formula, space group, system, functional, remark, formation energy [eV]
Pt2B, Fddd, "neutral Pt vacancy, 24-atom cell, B-rich", HSE06, doubtful: it includes the strain energy of another functional's geometry, 1.16
CaLa2O4, Fd-3m, "neutral La vacancy, relative to the pure elements, supercell of 28 atoms", MACE-MPA-0 (machine-learned potential), -, 8.94
Hf6PtAl2, P-62m, "neutral Hf vacancy (12-fold site), relative to the pure elements, supercell of 27 atoms", PBEsol, -, 3.00
Pt2CuAl2, P4/mbm, "neutral Cu vacancy, relative to the pure elements, supercell of 30 atoms", AM05, doubtful: it includes the strain energy of another functional's geometry, 0.54
BaYPt2P2, P-3m1, "neutral Y vacancy, 24-atom cell, from the pure elements", HSE06, doubtful: it includes the strain energy of another functional's geometry, 5.86
CuCo3Ni2S8, R3m, "neutral Cu on the Ni site (6-fold site), relative to the pure elements, supercell of 28 atoms", r2SCAN+rVV10, doubtful: it includes the strain energy of another functional's geometry, 1.24
Rh4PtAl5, P4/mmm, "neutral Al vacancy (site 3 of 3), relative to the pure elements, supercell of 40 atoms", BLYP, doubtful: it includes the strain energy of another functional's geometry, 1.35
Zr4PtCu, P4/mmm, "neutral Pt on the Zr site (14-fold site), relative to the pure elements, supercell of 24 atoms", optB88-vdW, doubtful: it includes the strain energy of another functional's geometry, -0.18
Pt4Ni3, R3, "neutral Ni vacancy, 28-atom supercell, Pt-rich conditions", PBEsol, -, 1.17
Ag9In2Ga, P4/mmm, "neutral He interstitial, relative to the pure elements, supercell of 24 atoms", r2SCAN, -, 2.85
TiTe (titanium monotelluride), I4_1md, "neutral interstitial Te, 36-atom supercell, Te-rich conditions", rSCAN, doubtful: it includes the strain energy of another functional's geometry, 5.38
VS2N3Cl2, P-1, "neutral N vacancy (next to 1 S and 1 V), relative to the pure elements, supercell of 32 atoms", r2SCAN, doubtful: it includes the strain energy of another functional's geometry, -0.36